formula  symmetry  system  method  result
hexagonal yttrium disilicide  -  -  TPSS  electronic DOS in a window of about ±0.2 eV centered on the Fermi energy 0.570 states/eV per atom; average Fermi velocity 7.172 10⁵ m/s
tungsten mononitride (WN)  #194  -  r²SCAN  electronic DOS in a window of about ±0.2 eV centered on the Fermi energy 0.386 states/eV per atom; average Fermi velocity 8.259 10⁵ m/s; Drude plasma energy ħω_p averaged over directions 8.759 eV; ω_p (basal plane) 9.562 eV; c-axis Drude plasma frequency 6.875 eV; orientation-averaged ρλ product 5.852 10⁻¹⁶ Ω m²
Al1 Hf1  #63  lattice parameters set to HfNi values  r²SCAN  electronic DOS in a window of about ±0.2 eV centered on the Fermi energy 0.475 states/eV per atom; average Fermi velocity 5.610 10⁵ m/s
YHfZr2  Cmmm  -  r²SCAN  electronic DOS in a window of about ±0.2 eV centered on the Fermi energy 1.476 states/eV per atom; average Fermi velocity 3.623 10⁵ m/s; Drude plasma energy ħω_p averaged over directions 5.013 eV; orientation-averaged ρλ product 8.133 10⁻¹⁶ Ω m²
Al1 Ta1 Zn2  #123  -  PBEsol  electronic DOS in a window of about ±0.2 eV centered on the Fermi energy 0.231 states/eV per atom; G_VRH 92.03 GPa; Young's modulus (Voigt–Reuss–Hill average) 228.0 GPa; elastic modulus C11 257.1 GPa; elastic modulus C12 88.41 GPa; elastic modulus C13 93.17 GPa
In1 O2 Ti4 Zn1  #187  -  r²SCAN+D3(BJ)-ATM+SOC  electronic DOS in a window of about ±0.2 eV centered on the Fermi energy 0.662 states/eV per atom
O1 Si1 Zr3  #63  -  PBEsol  electronic DOS in a window of about ±0.2 eV centered on the Fermi energy 0.382 states/eV per atom; G_VRH 90.21 GPa; Young's modulus (Voigt–Reuss–Hill average) 229.5 GPa; Poisson's ratio (Hill) 0.272; aggregate compressional wave velocity V_P 6.621 km s⁻¹; polycrystalline shear wave velocity 3.706 km s⁻¹
ordered Sr0.5Ca0.5PtGa  #164  -  r²SCAN+SOC  electronic DOS in a window of about ±0.2 eV centered on the Fermi energy 0.546 states/eV per atom
Pt1 Se2 Te2 Zr1  #156  +0.75% uniaxial deformation along [11-20]  HSE06+D3(BJ)  electronic DOS in a window of about ±0.2 eV centered on the Fermi energy 0.162 states/eV per atom; E(ε) − E(0) 0.470 meV/atom; uniaxial stress (tension positive) 0.839 GPa
B19 TiPd  #51  -  HSE12  electronic DOS in a window of about ±0.2 eV centered on the Fermi energy 0.713 states/eV per atom; average Fermi velocity 4.227 10⁵ m/s
Ag3 Co2  #166  -  LDA  electronic DOS in a window of about ±0.2 eV centered on the Fermi energy 1.153 states/eV per atom; spin polarization P close to the Fermi level -73.95 %; largest atomic spin magnetic moment 1.732 μ_B
Ba2 Cu1 Mo1 N1  #123  -  LDA  electronic DOS in a window of about ±0.2 eV centered on the Fermi energy 0.857 states/eV per atom; spin polarization P close to the Fermi level -40.12 %
Cu1 Hf2 Ru1  #225  +1.6% uniaxial deformation along [110]  HSE06  electronic DOS in a window of about ±0.2 eV centered on the Fermi energy 0.501 states/eV per atom; average Fermi velocity 4.103 10⁵ m/s; E(ε) − E(0) 2.302 meV/atom; uniaxial stress (tension positive) 2.628 GPa
YPdSi2  R-3m  -  PBEsol  electronic DOS in a window of about ±0.2 eV centered on the Fermi energy 0.352 states/eV per atom; average Fermi velocity 6.316 10⁵ m/s; G_VRH 44.68 GPa; Young's modulus (Voigt–Reuss–Hill average) 119.1 GPa; elastic modulus C11 215.3 GPa; elastic modulus C12 118.2 GPa
Co2 Mg1 Ta1  #123  +1.6% equibiaxial strain in (001)  PBEsol  electronic DOS in a window of about ±0.2 eV centered on the Fermi energy 0.859 states/eV per atom; average Fermi velocity 2.663 10⁵ m/s; largest atomic spin magnetic moment 0.000 μ_B; E(ε) − E(0) 4.892 meV/atom; average in-plane normal stress (+ tensile, − compressive) 3.295 GPa; spin polarization P close to the Fermi level 27.66 %
Y4Hg3Zn  P4/mmm  at 8 GPa  r²SCAN+SOC  electronic DOS in a window of about ±0.2 eV centered on the Fermi energy 0.745 states/eV per atom